With r2SCAN-D4//ωB97X-D3(BJ), we obtain for dissociative electron ionisation of an isolated OsS3 molecule giving neutral OsS2, S⁺ and 2 outgoing electrons (remark: not checked against measurements) a 0 K thermochemical limit for the reaction of 15.44 eV. Calculations on the gas-phase dissociative ionization e⁻ + AlF3(OMe2) → AlF2(OMe2) + F⁺ + 2 e⁻ with PBE0-D3(BJ)//ωB97X-D3(BJ) (remark: not checked against measurements) yield a 0 K thermochemical limit for the reaction of 24.28 eV. With PBE0-D3(BJ)//ωB97X-D3(BJ), we obtain for the gas-phase DEA channel Ru(NH2)3 + e⁻ → Ru(NH2)2⁻ + NH2 (remark: not checked against measurements; a structure keeps a stray imaginary mode) a 0 K thermochemical limit for the reaction of 2.27 eV. With B2GP-PLYP-D3(BJ)//ωB97X-D3(BJ), we obtain for the gas-phase dissociative electron attachment e⁻ + Cu(NMe2) → Cu + NMe2⁻ (remark: not checked against measurements) a 0 K thermochemical limit for the reaction of 1.46 eV.